DFT results

compound; space group; system; theory; remark; result
AlCu2ScSe4; I-42m; +0.5% biaxial strain in the (001) plane; DFT (PBEsol); -; "elastic strain energy 0.238 meV atom⁻¹; average in-plane stress (tensile positive) 0.340 GPa"
CNRuTi3; Imm2; -; DFT (PBEsol); without LO-TO splitting; highest Γ-point phonon frequency 746 1/cm
CuPdSc; I4mm; -; DFT (PBEsol); -; incompressibility 128 GPa
LiNO2; Amm2; -; DFT (r2SCAN); -; cell volume per atom 12.1 Å³/atom